Computed values

MnPt3 (No. 194), (0001) slab, 4.5 Å film / DFT (PBEsol) / surface energy: 1.82 J/m2